* ordered PdSn0.5Ge0.5 in Pmn21, #31: DFT (r2SCAN) unscreened plasma energy of free electrons 4.93 eV, least unscreened plasma energy over polarisations 4.57 eV, lowest plasmon 15.67 eV, plasmonic quality −ε1/ε2 at 633 nm 0.04, sunlight absorbed by an opaque piece 39 %, daylight through a 10 nm film 18 %